When Al2 N8 Sc3 Y3 (R3m, No. 160) (-0.75% uniaxial strain along [1-100]) is calculated with PET-OMAD-S (machine-learned potential), the strain energy Es is 0.588 meV per atom and the uniaxial tensile stress (negative in compression) is -2.209 GPa.
We ran HSE06+D3(BJ) on C38H22 (P21/c, No. 14) (at 0.5 GPa) and found that its calculated minimum vertical band gap is 1.970 eV and its harmonic mean of the directional hole effective masses is 3.091 m_0.
When Hg2 Mg1 Pb1 Te4 (I-42m, No. 121) is calculated with PET-MAD-S 1.6+D3(BJ) (machine-learned potential), the modulus of rigidity (Hill average) is 3.83 GPa, the aggregate Young's modulus Y (VRH) is 11.09 GPa, the elastic tensor component C11 is 44.34 GPa, the elastic tensor component C12 is 33.69 GPa, the elastic tensor component C13 is 33.51 GPa and the elastic tensor component C33 is 36.66 GPa.
When fluorite-type PtSn2 (Fm-3m, No. 225) (-1.5% biaxial strain in the (111) plane) is calculated with MS1, the calculated band gap is 0.00 eV.
We ran MEAM (force field) on Mn3Co2 (C2/c) and found that its modulus of rigidity (Hill average) is 48.89 GPa, its aggregate Young's modulus Y (VRH) is 133.6 GPa, its Poisson's ratio from the Hill-averaged bulk and shear moduli is 0.366, its isotropic aggregate VP is 5.351 km s⁻¹, its shear sound speed (polycrystalline) is 2.458 km s⁻¹ and its Debye characteristic temperature from elastic data is 364.2 K.
We ran DFT (PBEsol) on Mg5 Ni3 O8 (R-3m, No. 166) (spins up-up-down) and found that its mean nearest-neighbour (NN) spacing is 2.084 Å.
When Al2 Ga1 Mg2 (P2/m, No. 10) is calculated with hybrid DFT (HSE06), the calculated band gap is 0.00 eV.
When K2BaPtO4 (I-4m2) (+2% biaxial strain in the (001) plane) is calculated with DFT (r2SCAN), the lattice strain perpendicular to the (001) planes is -1.333 %.
We ran DFT (r2SCAN) on Ca3 Co1 Nb2 O9 (P-3m1, No. 164) and found that its largest atomic spin magnetic moment is 2.682 μB.
We ran HSE12 on ilmenite-type ZnSiO3 (R-3) (+2% biaxial strain in the (10-10) plane, other dimensions held) and found that its calculated band gap is 5.93 eV.
When Hg2 S1 Se2 Zn1 (P3m1, No. 156) (at 1.5 GPa) is calculated with PBEsol+D3(BJ), the average DOS within approximately ±0.2 eV of the Fermi level is 0.431 states/eV per atom.
We ran HSEsol on Ag3 La4 Ru1 (Pmm2, No. 25) and found that its average DOS within approximately ±0.2 eV of the Fermi level is 0.603 states/eV per atom.
We ran DFT (r2SCAN) on F6 Pd1 Zr1 (I4/m, No. 87) (on the lattice of CuZrF6) and found that its mean nearest-neighbour (NN) spacing is 2.002 Å and its Pd-site bond length averaged over the 6 nearest neighbours is 2.109 Å.
When SbSBr (P3m1) is calculated with TM, the 50th-percentile optical transition energy is 3.977 eV.
When Fe5 Ga2 Ge1 (I4/mmm, No. 139) (on the lattice of Fe5Si2Ge) is calculated with DFT (PBEsol), the average DOS within approximately ±0.2 eV of the Fermi level is 0.855 states/eV per atom, the degree of spin polarisation around EF is -34.94 % and the largest atomic spin magnetic moment is 2.189 μB.
We ran hybrid DFT (HSE06) on Al2 Mo2 Ti1 (P4/mbm, No. 127) (-2.4% biaxial strain in the (110) plane) and found that its volume per atom is 14.7 Å³/atom.
We ran PBEsol+DMFT on Co1 Fe2 (P-3m1, No. 164) (+2.4% biaxial strain in the (0001) plane) and found that its largest persistent d-electron local moment in the paramagnet is 2.021 μB and its max. d-shell μ_inst is 2.476 μB.
When Ge1 I2 (P63mc, No. 186) is calculated with rev-vdW-DF2, the elastic tensor component C13 is 8.57 GPa, the elastic tensor component C33 is 23.65 GPa, the elastic tensor component C44 is 6.72 GPa and the Poisson's ratio from the Hill-averaged bulk and shear moduli is 0.263.
When Rb2LiAsF6 (Fm-3m) (-3.6% uniaxial strain along [001]) is calculated with hybrid DFT (HSE06), the crystallographic density Dx is 4.068 g/cm^3, the mean nearest-neighbour (NN) spacing is 2.224 Å, the shortest bond length from As to its first coordination sphere is 2.058 Å, the largest As–ligand distance in the first coordination shell is 2.060 Å and the mean ε_trans is 1.742 %.
When ordered GdCuAl0.5Ga2.5 (Amm2, No. 38) is calculated with DFT (r2SCAN), the net spin moment is 1.42 Bohr magnetons per atom.
We ran DFT (r2SCAN) on Al2 C3 Ti2 (C2/m, No. 12) (+2.25% shear strain between [001] and [010]) and found that its mean nearest-neighbour (NN) spacing is 2.033 Å, its shortest bond length from Ti to its first coordination sphere is 2.074 Å and its largest Ti–ligand distance in the first coordination shell is 2.212 Å.
We ran DFT (PBEsol) on Na3 O4 P1 (I-42m, No. 121) and found that its calculated band gap is 3.87 eV.
When Ir1 Lu4 O12 Sc2 (P1, No. 1) is calculated with MACE-MPA-0 (machine-learned potential), the volume per atom is 12.5 Å³/atom.
We ran hybrid DFT (HSE06) on Cl5 Cs2 In1 (P4/mmm, No. 123) and found that its crystallographic density Dx is 3.109 g/cm^3, its mean nearest-neighbour (NN) spacing is 2.815 Å, its unit-cell edge length a is 7.564 Å, its c lattice constant is 5.208 Å and its avg. 1NN shell distance (Cl site) is 2.527 Å.
We ran DFT (PBEsol) on As1 Co1 O4 (C2/m, No. 12) and found that its calculated minimum vertical band gap is 1.121 eV.
We ran DFT (PBEsol) on C1 Mn1 O3 (P2/c, No. 13) (spins 120° spiral) and found that its mean nearest-neighbour (NN) spacing is 1.461 Å.
When Pb1 S6 Sr5 (P-31m, No. 162) is calculated with GAM, the bulk modulus K is 46 GPa.
When CaH2S2 (P-3m1) is calculated with DFT (LDA), the bulk modulus K is 26 GPa.
We ran SevenNet-0 (machine-learned potential) on Ni1 O2 Rb3 (P42/mnm, No. 136) (+2.25% uniaxial strain along [110]) and found that its strain energy Es is 1.494 meV per atom and its uniaxial tensile stress (negative in compression) is 0.774 GPa.
We ran DFT (r2SCAN) on Cl6 In2 La1 Tl1 (R3, No. 146) (remark: doubtful: it relaxed to a cell whose proportions differ from the given one's by over 8%) and found that its ΔHf is -1.68 eV/atom.
When C4O2Se4 (P21/c) is calculated with rVV10, the volume per atom is 18.8 Å³/atom.
When HfWO5 (Pm) (+1% biaxial strain in the (001) plane) is calculated with DFT (PBEsol), the volume per atom is 12.9 Å³/atom.